ZrSe2I2 [#12], +2% equibiaxial strain in (001), other strain components zero by r2SCAN+D3(BJ) → mean nearest-neighbour distance 2.671 Å, shortest Zr–neighbor distance in the first coordination shell 2.746 Å, maximum first-shell bond length around zirconium 3.081 Å